DFT results

polar orthorhombic (Pca21) HfO2 with Sr on 3.12% of the cation sites and compensating vacancies on 1.56% of the O sites, (111) film at -1% biaxial strain, one quasi-random Hf31SrO63 cell, single domain, axis 1 the long one and 3 along the polarization as counted from fluorite / DFT-LDA (remark: not checked against measurements) / e33 -1.69 C/m² / e31 -1.06 C/m² / e32 -1.52 C/m² / e15 -0.11 C/m² / e24 0.64 C/m²
the gas-phase dissociation NEt2⁺ (rearranged) → NEt + C2H5⁺, parent molecule: diethylaminyl radical / ωB97M-V//ωB97X-D3(BJ) (remark: not checked against measurements) / dissociation energy at 0 K 6.04 eV
reaction of aqueous HF plus H3O⁺ that breaks the Zr–N bond in a ZrF3-NHZr(OH)3 cluster representing the oxidized surface of zirconium nitride, via initial addition of the incoming ligand to the metal, 1 M etchant as a preformed complex, 3 added explicit waters / ωB97M-V/SMD//B3LYP-D4 (remark: this method missed its lab check; the change with temperature is unreliable; the metal has fewer neighbors than in many solids, so may react far more easily than its film; the metal may hold too few waters; ωB97M-V's barriers on metals are below measured ones; forms with a further bridge, which can be much lower, were left out) / maximum Gibbs energy rise from the reactants or any minimum to a later transition state at 80 °C 62.9 kJ mol⁻¹ / log10(k_Eyring/s⁻¹) per bond at 80 °C with 1 mol/L pre-associated etchant 3.6
Sn-doped m-HfO2 (P21/c), 18.8 cat% Sn, 0 GPa, Hf26Sn6O64 quasirandom supercell, single configuration / r2SCAN+rVV10 / density ρ 9.604 g/cm3 / effective polar phonon frequency 331 1/cm
oxygen vacancy after addition of 2 H in the near-interface region of Al2O3 (amorphous) on In2O3(001) (bixbyite), at a depth of 0.1 Å in amorphous Al2O3 from interface 1 / HSE06 hybrid DFT (remark: one site in one model; a metastable level; this method missed its lab check) / thermodynamic charge transition level ε(+1/0) above the valence-band maximum of bixbyite In2O3 1.14 eV
pristine W(110), reaction Mo(CO)6 → Mo(CO)5* + CO* at a full inhibitor layer of iodoethane (bound by EtI → C2H4* + I* + ½ H2; 2.7 per nm²), less one molecule per cell,, A = 1.48 nm², P = 10 Pa / transition-state theory on optB88-vdW//r2SCAN+rVV10 (remark: not checked against measurements; an upper limit; the inhibitors move aside, over an unknown barrier; the reference layer relaxed to a lower form; with estimated vibrations) / log10 of the probability of reaction per gas-surface collision at 250 °C 0.0
wurtzite Al0.67Sc0.33N(0001) capacitor with short-circuited Pt(111) electrodes, 8 cation planes thick, ordered alloy with zigzag chains of the rarer cation, fcc Pt strained to fit the film, abrupt single-domain model, with Al in place of all the outermost cations at its top interface, polarized away from the top interface / TASK on r2SCAN+rVV10 geometries (remark: the same calculation in HSE06 missed its lab check) / n-type Schottky barrier with polarisation pointing away from the interface 2.47 eV / electron SBH at the interface on the head side of the polarization vector 2.69 eV / hole Schottky barrier height with polarization pointing away from the interface 1.48 eV / Schottky barrier for holes ΦBp (P toward the contact) 1.26 eV
single gas-phase pair of neutral Rb and Y atoms, lowest potential curve found, separated-atom asymptote set to zero / scalar-relativistic Hartree-Fock (remark: not checked against measurements) / interaction energy at a separation of 2.2 Å 4.908 eV / interaction energy at a separation of 2.4 Å 2.900 eV / interaction energy at a separation of 2.6 Å 1.760 eV / interaction energy at a separation of 2.8 Å 1.072 eV / interaction energy at a separation of 3 Å 0.636 eV / interaction energy at a separation of 3.25 Å 0.320 eV
amorphous In-Ga-Zn oxide (In:Ga:Zn = 5:1:3), O atom (bonded to 3 In and 1 Zn; 3.38 Å from the defect) at interstitial H (charge +1; as a hydroxyl; nearest metals Zn at 2.2 Å, Ga at 2.5 Å, In at 2.7 Å, In at 2.7 Å and In at 2.7 Å) / r2SCAN meta-GGA (remark: such values missed their lab check; a learned potential made the glass; the structure isn't a minimum in HSE06) / C_Q(¹⁷O) 2.14 MHz / asymmetry parameter η of the electric field gradient tensor 0.53
amorphous indium gallium oxide with an atomic In:Ga ratio of 3:1, O atom (neighbours In at 2.04 Å (which has 6 O), In at 2.09 Å (5 O), In at 2.13 Å (6 O); 3.0 Å from the defect) at an O vacancy (charge +1; the missing O was bonded to 1 In and 2 Ga; nearest metals Ga at 1.7 Å, Ga at 2.2 Å, In at 2.2 Å, In at 3.2 Å and Ga at 3.2 Å) / r2SCAN meta-GGA (remark: not checked against measurements; a learned potential made the glass; this form is never the stable one in HSE06) / ¹⁷O isotropic hyperfine coupling constant -29.3 MHz / ¹⁷O hyperfine coupling Axx (smallest-magnitude principal value) -20.0 MHz / intermediate-magnitude principal value of the ¹⁷O hyperfine tensor -20.2 MHz / principal value of A(¹⁷O) with the largest magnitude -47.7 MHz
HF adsorbed on hydroxylated bixbyite In2O3(111) with 3.4 × 10¹⁴ bridging OH per cm², coverage 0.56 per nm², reacted: split into F (on In) and H (on O), 1 F-H bond opened / ωB97M-V//r2SCAN+rVV10 (remark: not checked against measurements; other products may be lower) / energy of reactive adsorption from the gas phase, negative for exothermic adsorption -1.54 eV
m-hafnium dioxide, silicon atom occupying a hafnium lattice site, charge-state-specific ground-state geometry / HSE06 hybrid DFT (remark: the supercell may bias an open shell's anisotropy; not checked against measurements) / ε(0/-1) − E_VBM at ΔV/V = -1.5% (hydrostatic) 4.806 eV / ε(0/-1) − E_VBM at ΔV/V = +1.5% (hydrostatic) 4.646 eV / CTL (0/-1) referenced to the valence band edge, +2% in-plane biaxial strain on (001) 4.532 eV / Fermi level above EV at which the stable charge state changes between 0 and -1, at -1% strain under uniaxial stress along [100] 4.758 eV / Fermi level above EV at which the stable charge state changes between 0 and -1, at +1% strain under uniaxial stress along [100] 4.679 eV
missing oxygen atom in amorphous In-Zn oxide with an In-to-Zn atomic ratio of 2:1, 168-atom supercell, sample 3, EF at the CBM, referenced to ½O2 / DD-PBE0 (remark: a learned potential made the glass; not checked against measurements; corrected for the glass's own relaxation; a lower path may be missing) / E_f + Em (lowest formation energy, long-range migration barrier), q = +2 2.97 eV
HBr-covered AlN(10-10) (1.1 HBr/nm², initially bare), lateral cell area of 0.93 nm² / r2SCAN+rVV10 / broken back-bond count per simulation cell 0.0
zinc telluride, phosphorus interstitial defect / HSE06 hybrid DFT (remark: a lower state may be missing; a further charge may be stable; this method missed its lab check) / most positive stable charge state 1 e / lowest stable charge state -1 e
the reaction Ru(PhEt)(chd)* → Ru(PhEt)* + chd* on Ru(0001) precovered with 5.0 O per nm², 1.59 nm² cell, PhEt: ethylbenzene, chd: 1,3-cyclohexadiene / RPBE//rev-vdW-DF2 (remark: the clean surface's value is doubtful; DFT didn't follow the whole path; it binds differently on the clean surface) / TS energy shift, covered minus clean surface, gas-referenced 2.87 eV